{"compound": "gaseous tmeda", "system": "name: tetramethylethylenediamine", "method": "CCSD(T)//ωB97X-D3(BJ)", "vertical ionisation energy (VIE) [eV]": 8.16, "adiabatic ionization energy (AIE) [eV]": 7.24}